Computed values

| crystal | symmetry | system | method | remark | result |
|---|---|---|---|---|---|
| oxygen adatom on oxygen-precovered iridium (111) (7.8 × 10¹⁴ preadsorbed atoms/cm²) | - | 1.03 nm² surface supercell | rev-vdW-DF2 | - | net Bader charge of the adsorbate -0.72 e; adsorption-induced work function shift Δφ 0.07 eV; highest-frequency harmonic mode of the adsorbate 502 cm⁻¹ |
| hexagonal pentatitanium trisilicide (Ti$_5$Si$_3$) | P6$_3$/mcm, No. 193 | $\mathrm{Ni_{Ti}}$, energetically preferred site among the inequivalent ones | optB86b-vdW on r2SCAN geometries | not checked against measurements; a lower electronic state may exist | defect formation energy of dissolved Ni, chemical potentials fixed by bulk Ni and bulk Ti 0.92 eV |
| cleavage of the Si–Si bond in the Si cluster model Si(OH)$_3$-SiH$_3$ by aqueous HF$_2$⁻ | - | associative pathway, 6 additional explicit waters, etchant concentration 1 mol/L | PBE0-D3(BJ)/SMD//B3LYP-D4 | this method missed its lab check; the change with temperature is unreliable | per-bond log10 TST rate (rate in s⁻¹) for 1 M etchant at T = 80 °C 2.2 |
| m-hafnium oxide | - | $\mathrm{Cd_{Hf}}$, total spin moment of 0 μB in the 0 charge state and 1 μB in the -1 charge state | hybrid DFT (HSE06) | a lower electronic state was found; one charge is never the lowest (negative U); one vibration describes it poorly; the host also self-traps holes; such barriers missed their lab check, and real ones can be far lower | classical hole trapping barrier from configuration-coordinate potential energy curves, defect charge -1 before capture 0.29 eV |
| polar orthorhombic HfO$_2$ with Ce substituting for 6.25% of the cations | - | (111) film, equibiaxial strain 0%, one SQS realization (Hf$_{30}$Ce$_2$O$_{64}$), lowest unconstrained path found for polarization switching in 32 f.u. | HSE06 on r2SCAN+rVV10 geometries | not checked against measurements | energy barrier for polarization reversal 66.5 meV per formula unit |
| a regular Hf-O bond near the interface of amorphous HfO2 on amorphous InGa3Zn2O8 | - | 3.0 Å into the amorphous HfO2 from interface 1, total charge 0, reaction: among the atoms of Hf-O + HF, a step that breaks O-Hf, O-H, O-Hf, O-Hf, Hf-O, Hf-O and Hf-F and forms Zn-O, O-Hf, O-Hf, O-Hf, O-Hf, O-Hf, O-H, Hf-F, Hf-O, Hf-F and Hf-O | DFT (r2SCAN) | one path at one site in one model; a more direct path may be much lower; may include a change elsewhere in the stack; more than one step, with one saddle converged; only H's modes are counted, with one too many at the saddle; not checked against measurements | zero-point energy contribution to the forward reaction barrier for hydrogen (¹H) -0.036 eV; zero-point energy contribution to the forward reaction barrier for deuterium -0.025 eV; zero-point shift of the backward barrier, protium -0.020 eV; zero-point energy correction to the reverse barrier for deuterium -0.014 eV; ZPE correction to ΔE$_{rxn}$ with ordinary hydrogen (protium) -0.016 eV; ZPE(final state) − ZPE(initial state), D isotope -0.011 eV |
| hexagonal ruthenium (Ru) | P6$_3$/mmc, No. 194 | freestanding 1.07 nm thick membrane with (0001) surface orientation, made, 5 atomic planes, ordered array of 7.9 N adatoms per nm² on the upper surface, at 300 K, current flow in the [1$\bar{1}$00] direction | DFT (r2SCAN) | not checked against measurements | ballistic electrical conductance per unit transverse length 18.6 G₀/nm; Sharvin conductance per unit cross section G$_{Sh}$/A 1.35 ×10¹⁵ S/m²; (G$_{bal}$/A)/(G$_{bal}$/A)_bulk 0.959; conductivity relative to bulk at the same constant relaxation time 0.648; ballistic conductance relative to the clean film along the same crystal direction 0.777 |
| β-gallium oxide | - | $\mathrm{Te_{O}}$, O site with Ga coordination number 3 and average bond distance 1.91 Å, supercell moment 1 μB for charge +1, 0 μB for charge 0 | DD-r2SCAN | one charge is never the lowest (negative U); such values missed their lab check | Franck–Condon energy E$_{FC}$ in final charge state +1, from the ground-state geometry of initial charge state 0 1.01 eV; S (q = +1, from the q = 0 geometry) 39; effective phonon frequency ħΩ for charge state +1 in the +1/0 configuration coordinate diagram 20 meV; Franck–Condon energy E$_{FC}$ in final charge state 0, from the ground-state geometry of initial charge state +1 1.11 eV; S (q = 0, from the q = +1 geometry) 40; effective phonon frequency ħΩ for charge state 0 in the +1/0 configuration coordinate diagram 22 meV |
| AlClI(a) → AlI(a) + Cl(a) on RhAl(110)-Al/Rh | - | - | harmonic transition-state theory on r2SCAN+rVV10//rev-vdW-DF2 | the same calculation in rev-vdW-DF2 missed its lab check on barriers; a lower path, on which other bonds change too, may exist | log10 of the backward rate constant in site⁻¹ s⁻¹ at 300 °C and unit coverages 8.4 |
| gaseous MnCl2 | - | name: manganese dichloride | ωB97M-V//ωB97X-D3(BJ) | not checked against measurements; spin-contaminated | ionisation energy (vertical) 11.05 eV |
| Hf(NH)Br(a) → Hf(NH)(a) + Br(a) on HfN(100)-Hf/N | - | - | rev-vdW-DF2 | this method missed its lab check; the program warned about an electronic state | E$_{TS}$ − E$_{IS}$, with the adsorbed reactant as initial state 0.84 eV |
| SbH$_2$⁺ + SH + 2e⁻ channel in electron ionization of gas-phase SbH$_2$(SH) | - | - | CCSD(T)//ωB97X-D3(BJ) | not checked against measurements | thermochemical threshold E$_{th}$(0 K) 11.06 eV |